First-principles data

harmonic transition-state theory on optB88-vdW//rev-vdW-DF2 run on H loss from cyclo[C(CH3)CH2CH2CHCHCH]* to the surface, giving cyclo[C(CH3)CH2CHCHCHCH]* + H*, on Mo(110) (remark: the same calculation in rev-vdW-DF2 missed its lab check on barriers) finished: lg(k_fwd/s⁻¹) at 200 °C = 11.5, lg(k_fwd/s⁻¹) at 300 °C = 11.9, lg(k_fwd/s⁻¹) at 400 °C = 12.1, common logarithm of the rate constant of the back reaction in s⁻¹ per site, at 300 °C and unit coverages = 5.8, base-10 logarithm of the reactive sticking coefficient at 300 °C = 0.0
PBE0-D3(BJ)/SMD//B3LYP-D4 run on the aqueous cleavage of the Hf-O bond of Hf(OH)3-OHf(OH)3 (a cluster model of HfO2) by HO2⁻ (keeping its O-O bond), 3 further explicit waters, etchant at 1 mol/L, a path on which the metal first binds the new group (remark: this method missed its lab check; the metal has fewer neighbors than in many solids, so may react far more easily than its film; the metal may hold too few waters; ωB97M-V's barriers on metals are below measured ones; forms with a further bridge, which can be much lower, were left out) finished: maximum Gibbs energy rise from the reactants or any minimum to a later transition state at 25 °C = 54.8 kJ mol⁻¹, decadic logarithm of the Eyring–Polanyi rate per bond in s⁻¹ at 25 °C with etchant at 1 mol dm⁻³ = 3.2
transition-state theory on rev-vdW-DF2//r²SCAN+rVV10 run on silicon (001)-2x1 passivated with hydrogen except at the sites involved, reaction SiH2Br2(g) → SiH2Br* + Br* (dissociative adsorption) at the two atoms of one dimer (bare Si and bare Si), simulation box cross-sectional area: 2.36 nm2 (remark: r2SCAN+rVV10 missed its lab check on barriers) finished: log10 of the barrier-crossing rate in s⁻¹ per vacant site from the gas phase at 400 °C and 1 Torr = 4.0, log10 of the barrier-crossing rate in s⁻¹ per vacant site from the gas phase at 600 °C and 1 Torr = 3.3, log10 of the barrier-crossing rate in s⁻¹ per vacant site from the gas phase at 800 °C and 1 Torr = 2.9, log10 of the barrier-crossing rate in s⁻¹ per vacant site from the gas phase at 1000 °C and 1 Torr = 2.7
rev-vdW-DF2 run on an adlayer of Al(CH3) on Al/Rh-terminated RhAl(110), 1.01 nm² cell (remark: not checked against measurements; at best metastable in rev-vdW-DF2) finished: average formation energy per adsorbate at a coverage of 9.9 nm⁻², relative to bulk Al and gas-phase CH4 and H2 = -0.19 eV
r²SCAN+rVV10 run on coherently strained Ru film on bare TiN(100) (remark: this method missed its lab check on wetting) finished: wetting energy per atom for monolayer 1 (relative to unstrained bulk metal, negative if wetting is favorable) = 1.67 eV, energy per atom to add ML 2, referenced to strain-free bulk metal = 0.03 eV, energy per atom to add ML 3, referenced to strain-free bulk metal = 0.48 eV, energy per unit area to cover the bare substrate with one monolayer taken from the bulk metal = 3.00 J m⁻², cohesive energy per atom of the first monolayer on the substrate, including film–substrate bonding, vs. free atoms (positive = bound) = 5.00 eV
PBEsol ΔSCF on r²SCAN+rVV10 geometries run on bare β-Ga2O3(010), C atom (in C5HF6O2; bonded to 3 F and C; C-F 1.33 to 1.35 Å, C-C 1.56 Å) of reacted hexafluoroacetylacetone (enol) (split into C5HF6O2 (on Ga and O) and H (on O)), coverage 0.73 per nm² (remark: not checked against measurements; the surface is metastable, as it has a lower form; other products may be lower) finished: C 1s core-electron binding energy shift (ΔCEBE) relative to isolated Hhfac (C attached to 3 F and C, bonds to non-H atoms of 1.32, 1.34, 1.35 and 1.54 Å) = -1.29 eV
LDA run on bismuth-doped ZrO2 in the polar Pca2_1 phase, Bi on 6.25% of cation sites with compensating V_O on 1.56% of O sites, stress-free, single Zr30Bi2O63 special quasirandom structure, collective polarization reversal through the nonpolar tetragonal intermediate (remark: the same calculation in r2SCAN+rVV10 missed its lab check; real films switch at far lower fields) finished: theoretical intrinsic coercivity from the steepest slope of the polarization-reversal path, forward = 9.5 MV/cm, intrinsic coercive field from max. dE/dP along the path, backward switching = 5.9 MV/cm
rev-vdW-DF2 run on H2 adsorbed on Ru(0001) precovered with 11.8 O per nm², 1.02 nm² cell (remark: a rough estimate, and no saddle) finished: E_barrier for adlayer penetration, from the gas phase = 0.26 eV
r²SCAN run on Pnma Rh2Si(010) with one adsorbed C atom per cell, in-plane cell area 80 Å² finished: mean Rh-C bond length between added atoms and substrate = 1.89 angstrom
transition-state theory on ωB97M-V//r²SCAN+rVV10 run on amorphous TiO2 with 4.1 OH/nm², reaction HfCl4 → HfCl3* + Cl*, 1.46 nm² supercell, gas pressure 10 Pa (remark: r2SCAN+rVV10 missed its lab check on sticking probabilities; one patch of a glass that a learned potential made) finished: log10 of the rate constant from the adsorbed state in s⁻¹ at 250 °C = 5.8
r²SCAN-D4/SMD//B3LYP-D4 run on acid hydrolysis of the Ga–As bond in the GaAs cluster model GaCl2(H2O)-AsH2 by aqueous H3O⁺, 3 extra explicit H2O, [etchant] = 1 M, hydrolysis pathway (remark: this method missed its lab check; includes the metal's uptake of water; the metal may hold too few waters) finished: ΔG(separated reactants → reactant complex) at 25 °C = 21.8 kJ mol⁻¹, G_rel of the first TS (H transfer) at 25 °C, referenced to the free reactants = 49.8 kJ mol⁻¹, Gibbs energy of the reaction intermediate referenced to the infinitely separated reactants (bond still intact, nothing newly coordinated to the metal except water, 25 °C) = 28.3 kJ mol⁻¹, Gibbs free energy of the product complex relative to the separated reactants at 25 °C = 15.5 kJ mol⁻¹
r²SCAN molecular dynamics run on hydrogen-terminated Si0.5Ge0.5 (100)-(2×1) with singly capped dimer atoms, modified by adding 0.8 × 10¹⁴ cm⁻² of HF, recoil ejection of SiHF from the surface, one run with SiHF recoiling as a unit at an initial 7.019 eV along the outward normal, bound to the surface by 2 Si–Si bonds, its Si starting 1.47 Å below the uppermost atom, 1.22 nm² supercell at 0 K finished: vertical displacement of SiHF at 151.3 fs = 3.51 angstrom
RPBE on rescaled r²SCAN geometries run on tetragonal Al3Ti (titanium trialuminide) in #139, self-supporting film (orientation (101), thickness 0.79 nm), D022 structure, 9 atomic layers, both faces Al-terminated and cut 0.87 Å above the next Al layer finished: g(E_F), electronic density of states per atom at the Fermi level = 0.416 states/(eV atom)
GGA-PBEsol run on polar orthorhombic (Pca21) HfO2 with Zr on 75% of the cation sites, with the dopants filling adjacent cation planes in turn, normal to the polar phase's b axis, stress-free, Zr24Hf8O64 cell, uniform polarization reversal with the polar and spacer layers swapping roles (remark: the same calculation in r2SCAN+rVV10 missed its lab check; another path to the same state is lower; real films switch at far lower fields) finished: theoretical intrinsic coercivity from the steepest slope of the polarization-reversal path, forward = 17.1 MV/cm, intrinsic coercive field from max. dE/dP along the path, backward switching = 17.0 MV/cm
rev-vdW-DF2 run on Au adsorbed on free-standing single-layer GaSe (remark: not checked against measurements) finished: binding energy of the free neutral atom to the sheet (positive if bound) = 0.91 eV
transition-state theory on rev-vdW-DF2//r²SCAN+rVV10 run on amorphous Al2O3 with 7.2 OH/nm², reaction O-H* + MoCl5 → O-MoCl4* + HCl at a full inhibitor layer of methanethiol (bound by MeSH + OH* → CH3S* + H2O; 4.5 per nm²), less one molecule per cell,, 1.11 nm² supercell, gas pressure 10 Pa (remark: not checked against measurements; an unconfirmed saddle; one patch of a glass that a learned potential made; the slab has a lower form; with estimated vibrations) finished: log10 of the rate constant from the adsorbed state in s⁻¹ at 400 °C = -2.0
HSE06 (partly with r²SCAN force constants) + T-matrix and Boltzmann transport run on wurtzite GaN in P63mc, Zr on Ga's site, charge +1, no free-carrier scattering, 1e20 defects/cm³ (remark: the same calculation in r2SCAN missed its lab check on dopants that give free carriers; the defect's scattering is probably a little low; from a small supercell, whose images affect the defect strongly) finished: average phonon-defect relaxation rate 1/τ at 1 THz, force-constant change only = 0.088 ns⁻¹, average phonon-defect relaxation rate 1/τ at 1.5 THz, force-constant change only = 0.46 ns⁻¹, average phonon-defect relaxation rate 1/τ at 2 THz, force-constant change only = 1.5 ns⁻¹, average phonon-defect relaxation rate 1/τ at 3 THz, force-constant change only = 9.5 ns⁻¹, average phonon-defect relaxation rate 1/τ at 4 THz, force-constant change only = 40 ns⁻¹, average phonon-defect relaxation rate 1/τ at 6 THz, force-constant change only = 15 ns⁻¹
PBEsol ΔSCF on r²SCAN geometries run on Mo(110)/a-Al2O3/Mo(110) stack with 6.2 extra O atoms per nm², Mo atom (bonded to 2 O at 2.10 to 2.28 Å, 1 N at 2.11 Å and 4 Mo at 2.77 to 3.27 Å; bonded to the added N; in the electrode's outer plane) at interstitial N (1.3 Å outside the electrode's outer plane) in a stack (remark: atoms' shifts narrowly missed their lab check; one small model of the interface; the stack has a lower, rebuilt form; includes a wider rearrangement of the stack) finished: binding energy of the molybdenum 3d5/2 core level from the Fermi energy, calibrated using one experimental line = 228.60 eV, Mo 3d binding energy shift with respect to the average peak position within the electrode without the defect = 0.47 eV, molybdenum 3d chemical shift excluding final-state screening, referred to the average photoemission line inside the electrode when the defect is not present = 0.61 eV, Mo 3d CLS, final-state part (ref. electrode interior mean, no defect) = -0.14 eV
ωB97M-V/C-PCM//B3LYP-D4 run on H2PO4⁻-promoted hydrolytic scission of the Si–N bond of the Si3N4 model cluster Si(NH2)3-NH2 in water, with 3 extra explicit water molecules and 1 M etchant, via an associative route (remark: this method missed its lab check) finished: ΔG(separated reactants → reactant complex) at 25 °C = 27.7 kJ mol⁻¹, ΔG‡(TS1) vs. separated reactants (Si–O formation, 25 °C) = 39.8 kJ mol⁻¹, Gibbs free energy of the first intermediate (adduct) relative to the separated reactants at 25 °C = -5.9 kJ mol⁻¹, relative Gibbs energy of TS2 (2 H transfers, 25 °C, separated reactants = 0) = 11.2 kJ mol⁻¹, Gibbs free energy of the second intermediate (adduct) relative to the separated reactants at 25 °C = -28.8 kJ mol⁻¹, G(TS3, Si-O forming) − G(separated reactants) at 25 °C = 37.4 kJ mol⁻¹
ωB97X-D3(BJ) run on bimolecular gas-phase exchange MoOCl3 + Al(CH3)3 → MoO(CH3)Cl2 + Al(CH3)2Cl finished: newly formed Mo–C bond distance in product 1 = 2.08 angstrom, Mayer bond order of the first product's new molybdenum–carbon bond = 1.12, partial atomic charge (Hirshfeld) on Mo in product 1 = 0.76 e, d(Al–Cl) of the new bond in the second product = 2.11 angstrom, Mayer bond order (MBO) of the newly formed Al–Cl bond in the second product = 1.14, q(Al) (Hirshfeld, second product) = 0.58 e
r²SCAN+rVV10 run on (100) surface of Pca2_1 Hf0.5Zr0.5O2, polar axis c, with water at a chemical potential of -1.0 eV from a free molecule's energy at 0 K, lowest termination found (remark: not checked against measurements) finished: water coverage = 3.9 H2O per nm²
optB88-vdW on rev-vdW-DF2 geometries run on bare Co(0001) substrate, ordered monolayer of the alkyne C14H26 (R-C≡CH → RCC* + ½ H2, R = dodecyl), 1-molecule cell, 4.76 molecules/nm² (remark: not checked against measurements) finished: ΔE_rxn per molecule (vs uncoated surface + gas, negative if favourable) = -3.21 eV
r²SCAN run on a-In-Zn-O (cation ratio In:Zn = 2:1), In atom (neighbours O at 2.06, 2.10, 2.11, 2.12 and 2.17 Å; nearest metal Zn at 3.05 Å; 4.15 Å from the defect) at an O vacancy holding two H (charge +1; as two H on metals; the missing O was bonded to 3 In and 1 Zn; nearest metals In at 2.2 Å, In at 2.2 Å, In at 2.5 Å, Zn at 2.6 Å and In at 3.3 Å) (remark: a learned potential made the glass; the structure isn't a minimum in HSE06; this method's Ga and In couplings were 30 to 70% too small in two measured radicals; the isotropic part lacks core polarization; this form is never the stable one in HSE06) finished: A_iso(¹¹⁵In) = -59.1 MHz, ¹¹⁵In HFCC (smallest-magnitude principal component) = -56.8 MHz, second-strongest principal hyperfine coupling to the indium-115 nucleus = -59.8 MHz, ¹¹⁵In HFCC (largest-magnitude principal component) = -60.6 MHz
transition-state theory on r²SCAN+rVV10 run on clean tungsten (110) surface, reaction PC4H11O3* → PC4H10O2* + HO* at a full inhibitor layer of butylphosphonic acid (bound by BuPO3H2 → PC4H10O3* + ½ H2; 5.4 per nm²), 1.48 nm² of surface per supercell (remark: this method missed its lab check on layers' densities and losses; an unconfirmed saddle; other bonds change too; the initial surface has a lower form; with estimated vibrations) finished: Arrhenius E_a,fwd at 250 °C = 0.64 eV, log10 of the forward Arrhenius prefactor in s⁻¹ at 250 °C = 13.7, lg(k_forward/s⁻¹) at 250 °C = 7.5, log10 of the forward rate per site in s⁻¹ at 250 °C, ignoring the reverse reaction = 7.5
HSE06 (partly with r²SCAN force constants) + T-matrix and Boltzmann transport run on zinc-blende GaAs in F-43m, F on As's site, neutral, F relaxed off the site, like an interstitial beside a vacancy (remark: the same calculation in r2SCAN missed its lab check) finished: threshold defect concentration (10% decrease in lattice thermal conductivity κ_lat, 300 K) = 5.6e+18 cm⁻³, threshold defect concentration (50% decrease in lattice thermal conductivity κ_lat, 300 K) = 7.4e+19 cm⁻³
r²SCAN+rVV10 run on Ag(111)/w-GaN(0001)/Ag(111) capacitor in short circuit, t_FE = 8 cation layers, Ag (FCC) strained to match the FE, single domain, abrupt metal/FE interfaces (remark: not checked against measurements) finished: through-thickness electric field in the film (positive along P, negative against it) = -4.8 MV/cm
detailed balance with unit sticking on optB88-vdW//rev-vdW-DF2 run on Al(CH3)2F adsorbed on Al-terminated γ-TiAl(110) (remark: the same calculation in rev-vdW-DF2 missed its lab check on binding energies) finished: log10 of the desorption rate constant in s⁻¹ at 200 °C = 4.0, log10 of the desorption rate constant in s⁻¹ at 300 °C = 6.4, log10 of the desorption rate constant in s⁻¹ at 400 °C = 8.1
r²SCAN run on interstitial N at the Σ3 (111)[1-10] symmetric tilt grain boundary in fluorite NiSi2, Γ = 1/0.88 atoms/nm² (remark: not checked against measurements) finished: most negative segregation energy from an interstitial site in bulk NiSi2 (negative if segregation is favoured) = -0.80 eV
harmonic transition-state theory on optB88-vdW//rev-vdW-DF2 run on the reaction CHCCH* → CHC* + CH* on Si-terminated IrSi(011) (axes b < a < c) (remark: the same calculation in rev-vdW-DF2 missed its lab check on barriers) finished: lg(k_fwd/s⁻¹) at 200 °C = -6.8, lg(k_fwd/s⁻¹) at 300 °C = -3.2, lg(k_fwd/s⁻¹) at 400 °C = -0.7, common logarithm of the rate constant of the back reaction in s⁻¹ per site, at 300 °C and unit coverages = 4.7
r²SCAN run on N on O's site in amorphous In-Ga oxide (In:Ga = 1:2), at an O site originally bonded to Ga at 1.79 Å, Ga at 1.83 Å (remark: a learned potential made the glass; not checked against measurements, and a related check on crystals missed; a single hole may be bound too weakly; one site in one model) finished: (1+/0) thermodynamic transition level below the conduction band edge = 0.87 eV, (0/1-) thermodynamic transition level below the conduction band edge = 0.69 eV, (1+/0) thermodynamic transition level above the valence band edge = 1.12 eV, (0/1-) thermodynamic transition level above the valence band edge = 1.29 eV
PBEsol on rescaled r²SCAN geometries (VASP) run on cubic GaP (gallium monophosphide) in #216, substitutional Ti on the Ga sublattice at an anti-phase boundary on (110), after in-plane rigid-body translation from the ideal structure, charge state +1, relative to the same site in the bulk (remark: not checked against measurements) finished: E_seg (0.9 Å from the fault midplane, coordinated by 3 P + 1 Ga) = 0.648 eV, site energy at 2.9 Å from the fault center with 4 P neighbors = -0.072 eV
PBEsol ΔSCF on r²SCAN geometries run on 4H-carborundum in #186, F-O pair (F_i–O_i), 4H polytype, charge -1, on the C site with 4 Si at 1.88 to 1.90 Å, atom: F with 3 Si at 1.86 to 1.99 Å, 1 O at 2.21 Å and 5 C at 2.29 to 2.33 Å, part of the defect (remark: such values missed their lab check, which had only other elements) finished: F 1s core-level binding energy shift relative to substitutional F on the C site in charge state +1 = -2.81 eV